We ran optB88-vdW//PBE0-D3(BJ) on the gas-phase reaction Al2(CH3CH2CH2CH2)2(CH3)4 → 2 Al(CH3CH2CH2CH2)(CH3)2 (remark: not checked against measurements) and found that its dissociation enthalpy at 298 K is 78.6 kJ/mol. We ran ωB97M-V//PBE0-D3(BJ) on the gas-phase reaction [InMe2(OtBu)]2 → 2 InMe2(OtBu) (remark: not checked against measurements) and found that its dissociation enthalpy at 298 K is 224.9 kJ/mol, its Gibbs energy of reaction at 298 K and 1 bar is 157 kJ/mol, its Gibbs energy of reaction at 500 K and 1 bar is 111 kJ/mol and its Gibbs energy of reaction at 700 K and 1 bar is 66 kJ/mol. We ran CCSD(T)//PBE0-D3(BJ) on the gas-phase reaction [LuMe3]2 → 2 LuMe3 (remark: not checked against measurements) and found that its dissociation enthalpy at 298 K is 231.4 kJ/mol. We ran CCSD(T)//PBE0-D3(BJ) on the gas-phase reaction [VF4]2 → 2 VF4 (remark: not checked against measurements; a ground state's spin is unsure) and found that its dissociation enthalpy at 298 K is 56.0 kJ/mol. When the gas-phase reaction [Pb(OEt)2]2 → 2 Pb(OEt)2 is calculated with ωB97M(2)//PBE0-D3(BJ) (remark: not checked against measurements), the dissociation enthalpy at 298 K is 175.8 kJ/mol. We ran ωB97M(2)//PBE0-D3(BJ) on the gas-phase reaction [Zn(NEt2)2]2 → 2 Zn(NEt2)2 (remark: not checked against measurements) and found that its dissociation enthalpy at 298 K is 145.9 kJ/mol. We ran ωB97M-V//PBE0-D3(BJ) on the gas-phase reaction [Ga(NHMe)3]2 → 2 Ga(NHMe)3 (remark: not checked against measurements) and found that its dissociation enthalpy at 298 K is 165.8 kJ/mol, its Gibbs energy of reaction at 298 K and 1 bar is 99 kJ/mol, its Gibbs energy of reaction at 500 K and 1 bar is 55 kJ/mol and its Gibbs energy of reaction at 700 K and 1 bar is 13 kJ/mol. We ran ωB97M(2)//PBE0-D3(BJ) on the gas-phase reaction [La(NCO)3]2 → 2 La(NCO)3 (remark: not checked against measurements; the dimer is a loose pair) and found that its dissociation enthalpy at 298 K is 301.2 kJ/mol. We ran PBE0-D3(BJ) on the gas-phase reaction [In(NH2)3]2 → 2 In(NH2)3 (remark: not checked against measurements) and found that its dissociation enthalpy at 298 K is 188.5 kJ/mol and its reaction entropy at 298 K and 1 bar is 171 J/(mol K). We ran ωB97M(2)//PBE0-D3(BJ) on the gas-phase reaction [BCl2(SMe)]2 → 2 BCl2(SMe) (remark: not checked against measurements) and found that its dissociation enthalpy at 298 K is 36.0 kJ/mol. We ran ωB97M(2)//PBE0-D3(BJ) on the gas-phase reaction [AlH2(OtBu)]2 → 2 AlH2(OtBu) (remark: not checked against measurements) and found that its dissociation enthalpy at 298 K is 255.9 kJ/mol. We ran ωB97M(2)//PBE0-D3(BJ) on the gas-phase reaction [BH2Br]2 → 2 BH2Br (remark: not checked against measurements) and found that its dissociation enthalpy at 298 K is 92.6 kJ/mol. We ran ωB97M-V//PBE0-D3(BJ) on the gas-phase reaction Zr2I8 → 2 ZrI4 (remark: not checked against measurements) and found that its dissociation enthalpy at 298 K is 37.3 kJ/mol. When the gas-phase reaction [SiH2]2 → 2 SiH2 is calculated with PBE0-D3(BJ) (remark: not checked against measurements), the dissociation enthalpy at 298 K is 282.6 kJ/mol and the reaction entropy at 298 K and 1 bar is 145 J/(mol K). We ran ωB97M(2)//PBE0-D3(BJ) on the gas-phase reaction [BH2Me]2 → 2 BH2Me (remark: not checked against measurements) and found that its dissociation enthalpy at 298 K is 134.8 kJ/mol. We ran ωB97M(2)//PBE0-D3(BJ) on the gas-phase reaction [GaMe2(OMe)]2 → 2 GaMe2(OMe) (remark: not checked against measurements) and found that its dissociation enthalpy at 298 K is 187.1 kJ/mol. When the gas-phase reaction [Zn(OtBu)2]2 → 2 Zn(OtBu)2 is calculated with ωB97M(2)//PBE0-D3(BJ) (remark: not checked against measurements), the dissociation enthalpy at 298 K is 177.3 kJ/mol. We ran ωB97M-V//PBE0-D3(BJ) on the gas-phase reaction [Ca(NEt2)2]2 → 2 Ca(NEt2)2 (remark: not checked against measurements) and found that its dissociation enthalpy at 298 K is 233.9 kJ/mol, its Gibbs energy of reaction at 298 K and 1 bar is 164 kJ/mol, its Gibbs energy of reaction at 500 K and 1 bar is 118 kJ/mol and its Gibbs energy of reaction at 700 K and 1 bar is 73 kJ/mol. When the gas-phase reaction [Ti(OMe)4]2 → 2 Ti(OMe)4 is calculated with PBE0-D3(BJ) (remark: not checked against measurements), the dissociation enthalpy at 298 K is 93.3 kJ/mol and the reaction entropy at 298 K and 1 bar is 242 J/(mol K). We ran r2SCAN-D4//PBE0-D3(BJ) on the gas-phase reaction [TaI5]2 → 2 TaI5 (remark: not checked against measurements) and found that its dissociation enthalpy at 298 K is 40.0 kJ/mol. When the gas-phase reaction Mo2Cl8 → 2 MoCl4 is calculated with ωB97M-V//PBE0-D3(BJ) (remark: not checked against measurements; a ground state's spin is unsure), the dissociation enthalpy at 298 K is 48.9 kJ/mol. When the gas-phase reaction [BMe2(SH)]2 → 2 BMe2(SH) is calculated with ωB97M(2)//PBE0-D3(BJ) (remark: not checked against measurements), the dissociation enthalpy at 298 K is 18.0 kJ/mol. When the gas-phase reaction [TiEt4]2 → 2 TiEt4 is calculated with ωB97M(2)//PBE0-D3(BJ) (remark: not checked against measurements; the dimer is a loose pair), the dissociation enthalpy at 298 K is 19.2 kJ/mol. We ran r2SCAN-D4//PBE0-D3(BJ) on the gas-phase reaction [CoCl2]2 → 2 CoCl2 (remark: not checked against measurements; a ground state's spin is unsure) and found that its dissociation enthalpy at 298 K is 126.3 kJ/mol. When the gas-phase reaction [RhCl(PF3)2]2 → 2 RhCl(PF3)2 is calculated with ωB97M-V//PBE0-D3(BJ) (remark: not checked against measurements), the dissociation enthalpy at 298 K is 238.0 kJ/mol, the Gibbs energy of reaction at 298 K and 1 bar is 170 kJ/mol, the Gibbs energy of reaction at 500 K and 1 bar is 122 kJ/mol and the Gibbs energy of reaction at 700 K and 1 bar is 75 kJ/mol. When the gas-phase reaction [Ge(OiPr)2]2 → 2 Ge(OiPr)2 is calculated with PBE0-D3(BJ) (remark: not checked against measurements), the dissociation enthalpy at 298 K is 102.3 kJ/mol and the reaction entropy at 298 K and 1 bar is 229 J/(mol K). When the gas-phase reaction [Ga(NH2)3]2 → 2 Ga(NH2)3 is calculated with PBE0-D3(BJ) (remark: not checked against measurements), the dissociation enthalpy at 298 K is 159.7 kJ/mol and the reaction entropy at 298 K and 1 bar is 168 J/(mol K). We ran ωB97M-V//PBE0-D3(BJ) on the gas-phase reaction [ZnH2]2 → 2 ZnH2 (remark: not checked against measurements) and found that its dissociation enthalpy at 298 K is 44.4 kJ/mol, its Gibbs energy of reaction at 298 K and 1 bar is 11 kJ/mol, its Gibbs energy of reaction at 500 K and 1 bar is -12 kJ/mol and its Gibbs energy of reaction at 700 K and 1 bar is -34 kJ/mol. When the gas-phase reaction [HfI4]2 → 2 HfI4 is calculated with CCSD(T)//PBE0-D3(BJ) (remark: not checked against measurements), the dissociation enthalpy at 298 K is 31.9 kJ/mol. When the gas-phase reaction Ru2Cl4(CO)6 → 2 RuCl2(CO)3 is calculated with rev-vdW-DF2//PBE0-D3(BJ) (remark: not checked against measurements), the dissociation enthalpy at 298 K is 175.6 kJ/mol. When the gas-phase reaction [SrEt2]2 → 2 SrEt2 is calculated with ωB97M-V//PBE0-D3(BJ) (remark: not checked against measurements), the dissociation enthalpy at 298 K is 238.6 kJ/mol, the Gibbs energy of reaction at 298 K and 1 bar is 186 kJ/mol, the Gibbs energy of reaction at 500 K and 1 bar is 149 kJ/mol and the Gibbs energy of reaction at 700 K and 1 bar is 113 kJ/mol. We ran CCSD(T)//PBE0-D3(BJ) on the gas-phase reaction [CaF2]2 → 2 CaF2 (remark: not checked against measurements) and found that its dissociation enthalpy at 298 K is 286.2 kJ/mol.